{"compound": "ordered Sn0.125Ge0.75Si0.125", "space_group": "R3m", "method": "DFT-PBEsol", "formation enthalpy [eV per atom]": 0.04}
{"compound": "Nb5Ir", "space_group": "Cmmm", "method": "PET-OMat-S (machine-learned potential)", "formation enthalpy [eV per atom]": -0.26}
{"compound": "BaIrNiZn", "space_group": "R3m", "method": "DFT (LDA)", "formation enthalpy [eV per atom]": -0.19}
{"compound": "Na2CdZrO4", "space_group": "I-4", "method": "DFT-PBEsol", "formation enthalpy [eV per atom]": -2.08}
{"compound": "Mn2PtNi9", "space_group": "P-3m1", "method": "optB88-vdW", "remark": "doubtful: it includes the strain energy of another functional's geometry", "formation enthalpy [eV per atom]": -0.07}
{"compound": "PbGe7", "space_group": "R3", "method": "WC", "remark": "doubtful: it includes the strain energy of another functional's geometry", "formation enthalpy [eV per atom]": 0.17}
{"compound": "Hg2Mg2S3Se", "space_group": "Pmm2", "method": "DFT-r2SCAN", "formation enthalpy [eV per atom]": -0.91}
{"compound": "Al6AsP2Sb3", "space_group": "C2/m", "method": "DFT-r2SCAN", "formation enthalpy [eV per atom]": -0.13}
{"compound": "Co4Al3Ge", "space_group": "Pmmm", "method": "r2SCAN+rVV10", "remark": "doubtful: it includes the strain energy of another functional's geometry", "formation enthalpy [eV per atom]": -0.42}
{"compound": "defect chalcopyrite CdAl2Se4", "space_group": "I-4", "method": "RPA@r2SCAN", "formation enthalpy [eV per atom]": -1.02}
{"compound": "Cu2TeI6", "space_group": "R-3", "method": "BEEF-vdW", "formation enthalpy [eV per atom]": -0.35}
{"compound": "LuNbSe4", "space_group": "C2/c", "method": "N12", "formation enthalpy [eV per atom]": -0.94}
{"compound": "lanthanum niobate", "space_group": "Cmc2_1", "method": "TM", "formation enthalpy [eV per atom]": -3.22}
{"compound": "Cd3Zn2Se4Te", "space_group": "Imm2", "method": "SevenNet-l3i5 (machine-learned potential)", "formation enthalpy [eV per atom]": -0.61}
{"compound": "ordered In0.25Ga0.75Sb", "space_group": "Cm", "method": "DFT-r2SCAN", "formation enthalpy [eV per atom]": -0.22}
{"compound": "Ta2InC", "space_group": "R3m", "method": "AM05", "remark": "doubtful: it includes the strain energy of another functional's geometry", "formation enthalpy [eV per atom]": -0.45}
{"compound": "Mg4STe3", "space_group": "R3m", "method": "DFT-HSE06", "formation enthalpy [eV per atom]": -1.12}
{"compound": "Ba3NP", "space_group": "P63/mmc", "method": "DFT-r2SCAN", "formation enthalpy [eV per atom]": -0.93}
{"compound": "TaPt", "space_group": "P4/mmm", "method": "DFT-HSE06", "formation enthalpy [eV per atom]": -0.76}
{"compound": "Mg4Cd2TeSe5", "space_group": "P1", "method": "DFT-r2SCAN", "formation enthalpy [eV per atom]": -1.16}
{"compound": "TiSi4C5", "space_group": "I-4", "method": "DFT-PBEsol", "formation enthalpy [eV per atom]": -0.16}
{"compound": "ZnAlInO4", "space_group": "Imma", "method": "AM05", "remark": "doubtful: it includes the strain energy of another functional's geometry", "formation enthalpy [eV per atom]": -1.97}
{"compound": "WVN", "space_group": "P3m1", "method": "DFT-HSE06", "formation enthalpy [eV per atom]": -0.42}
{"compound": "NaLiLaScTe4", "space_group": "P2/m", "method": "DFT-r2SCAN", "formation enthalpy [eV per atom]": -1.50}
{"compound": "In2Al2GaP4As", "space_group": "Imm2", "method": "DFT-r2SCAN", "formation enthalpy [eV per atom]": -0.53}
{"compound": "Y2GaAlC", "space_group": "P4/mmm", "method": "DFT-PBEsol", "formation enthalpy [eV per atom]": -0.49}
{"compound": "In2GaAsBi2", "space_group": "I-4m2", "method": "DFT-PBEsol", "formation enthalpy [eV per atom]": 0.00}
{"compound": "TaNb2N3", "space_group": "Amm2", "method": "vdW-DF2", "formation enthalpy [eV per atom]": -1.10}
{"compound": "Sn2C3Si3", "space_group": "R3m", "method": "revTPSS", "remark": "doubtful: it includes the strain energy of another functional's geometry", "formation enthalpy [eV per atom]": 1.06}
{"compound": "VIrAl2", "space_group": "P4/mmm", "method": "DFT-r2SCAN", "formation enthalpy [eV per atom]": -0.56}
{"compound": "La10CuAu", "space_group": "I4/mmm", "method": "AM05", "remark": "doubtful: it includes the strain energy of another functional's geometry", "formation enthalpy [eV per atom]": -0.11}
{"compound": "Au2Al3", "space_group": "P-3m1", "method": "r2SCAN-L", "formation enthalpy [eV per atom]": -0.27}